Computed values

TiSnNbO6 in P-31c, at 300 K by r²SCAN+U → third- to second-order force ratio F_3/F_2 in percent at classical thermal displacements 17, percent of heat-carrying phonon scattering due to four-phonon processes 3, coherence contribution to lattice thermal conductivity in percent 12
CuSeO4 in C2/c, no. 15, for T = 300 K by DFT (r2SCAN) → third- to second-order force ratio F_3/F_2 in percent at classical thermal displacements 16, percent of heat-carrying phonon scattering due to four-phonon processes 17, coherence contribution to lattice thermal conductivity in percent 5
AlAsO3 in R-3, no. 148, for T = 600 K by r²SCAN+rVV10 → third- to second-order force ratio F_3/F_2 in percent at classical thermal displacements 18, percent of heat-carrying phonon scattering due to four-phonon processes 4, coherence contribution to lattice thermal conductivity in percent 4
beta-ZnCePO, for T = 300 K by DFT (r2SCAN) → third- to second-order force ratio F_3/F_2 in percent at classical thermal displacements 18, percent of heat-carrying phonon scattering due to four-phonon processes 5, coherence contribution to lattice thermal conductivity in percent 2
MgB4O7 in Cmcm, no. 63, for T = 300 K by DFT (r2SCAN) → third- to second-order force ratio F_3/F_2 in percent at classical thermal displacements 10, percent of heat-carrying phonon scattering due to four-phonon processes 2, coherence contribution to lattice thermal conductivity in percent 2
ZrIrBi in F-43m, at 300 K by DFT (r2SCAN) → third- to second-order force ratio F_3/F_2 in percent at classical thermal displacements 13, percent of heat-carrying phonon scattering due to four-phonon processes 4, coherence contribution to lattice thermal conductivity in percent 0.00
GaAuO2 in P63/mmc, no. 194, for T = 300 K by DFT (r2SCAN) → third- to second-order force ratio F_3/F_2 in percent at classical thermal displacements 17, percent of heat-carrying phonon scattering due to four-phonon processes 11, coherence contribution to lattice thermal conductivity in percent 1
perovskite CaZrS3 in Pnma, at 600 K by DFT (r2SCAN) → third- to second-order force ratio F_3/F_2 in percent at classical thermal displacements 26, percent of heat-carrying phonon scattering due to four-phonon processes 21, coherence contribution to lattice thermal conductivity in percent 38
LiSi2N3 in Cmc21, no. 36, for T = 300 K by DFT (r2SCAN) → third- to second-order force ratio F_3/F_2 in percent at classical thermal displacements 11, percent of heat-carrying phonon scattering due to four-phonon processes 7, coherence contribution to lattice thermal conductivity in percent 1
Zn2Si2SbAs3 in C2, no. 5, for T = 600 K by DFT (r2SCAN) → third- to second-order force ratio F_3/F_2 in percent at classical thermal displacements 24, percent of heat-carrying phonon scattering due to four-phonon processes 17, coherence contribution to lattice thermal conductivity in percent 2
BaGe4O9 in P321, no. 150, for T = 600 K by DFT (r2SCAN) → third- to second-order force ratio F_3/F_2 in percent at classical thermal displacements 20, percent of heat-carrying phonon scattering due to four-phonon processes 15, coherence contribution to lattice thermal conductivity in percent 34
BiCa2Ba2AsO in I4mm, no. 107, for T = 600 K by r²SCAN+rVV10 → third- to second-order force ratio F_3/F_2 in percent at classical thermal displacements 23, percent of heat-carrying phonon scattering due to four-phonon processes 18, coherence contribution to lattice thermal conductivity in percent 11
Y2MnTe4 in Fd-3m, at 300 K by r²SCAN+rVV10 → third- to second-order force ratio F_3/F_2 in percent at classical thermal displacements 21, percent of heat-carrying phonon scattering due to four-phonon processes 14, coherence contribution to lattice thermal conductivity in percent 5
In5AgSe8 in P-42m, no. 111, for T = 300 K by r²SCAN+rVV10 → third- to second-order force ratio F_3/F_2 in percent at classical thermal displacements 20, percent of heat-carrying phonon scattering due to four-phonon processes 22, coherence contribution to lattice thermal conductivity in percent 6
GaPdTeO6 in C2/c, no. 15, for T = 600 K by DFT (r2SCAN) → third- to second-order force ratio F_3/F_2 in percent at classical thermal displacements 20, percent of heat-carrying phonon scattering due to four-phonon processes 6, coherence contribution to lattice thermal conductivity in percent 8
B1 ScSe, for T = 300 K by DFT (r2SCAN) → third- to second-order force ratio F_3/F_2 in percent at classical thermal displacements 20, percent of heat-carrying phonon scattering due to four-phonon processes 18, coherence contribution to lattice thermal conductivity in percent 3
CaSr5Te6 in C2/m, no. 12, for T = 600 K by r²SCAN+rVV10 → third- to second-order force ratio F_3/F_2 in percent at classical thermal displacements 28, percent of heat-carrying phonon scattering due to four-phonon processes 19
CaAsP in Pm, no. 6, for T = 300 K by DFT (r2SCAN) → third- to second-order force ratio F_3/F_2 in percent at classical thermal displacements 20, percent of heat-carrying phonon scattering due to four-phonon processes 5, coherence contribution to lattice thermal conductivity in percent 3
Er2BaSe4 in Pnma, no. 62, for T = 300 K by r²SCAN+rVV10 → third- to second-order force ratio F_3/F_2 in percent at classical thermal displacements 18, percent of heat-carrying phonon scattering due to four-phonon processes 5, coherence contribution to lattice thermal conductivity in percent 7
MgCaGe2O6 in C2/c, no. 15, for T = 600 K by DFT (r2SCAN) → third- to second-order force ratio F_3/F_2 in percent at classical thermal displacements 22, percent of heat-carrying phonon scattering due to four-phonon processes 13, coherence contribution to lattice thermal conductivity in percent 24
defect chalcopyrite CdAl2Te4 in I-4, at 300 K by r²SCAN+rVV10 → third- to second-order force ratio F_3/F_2 in percent at classical thermal displacements 19, percent of heat-carrying phonon scattering due to four-phonon processes 9, coherence contribution to lattice thermal conductivity in percent 1
SrBaNF in R3m, no. 160, for T = 300 K by DFT (r2SCAN) → third- to second-order force ratio F_3/F_2 in percent at classical thermal displacements 18, percent of heat-carrying phonon scattering due to four-phonon processes 13, coherence contribution to lattice thermal conductivity in percent 7
KYTe2 in R-3m, at 300 K by r²SCAN+rVV10 → third- to second-order force ratio F_3/F_2 in percent at classical thermal displacements 22, percent of heat-carrying phonon scattering due to four-phonon processes 11, coherence contribution to lattice thermal conductivity in percent 2
SrMgNi(PO4)2 in P-1, at 300 K by r²SCAN+U → third- to second-order force ratio F_3/F_2 in percent at classical thermal displacements 13, percent of heat-carrying phonon scattering due to four-phonon processes 10, coherence contribution to lattice thermal conductivity in percent 16